DFT results

Q: What does PBEsol give for the neutral Hᵢ defect in SnN₂ (Pa-3, #205) (24-atom cell, Sn-rich growth conditions)?
A: The defect formation enthalpy ΔH_f is 2.3 eV.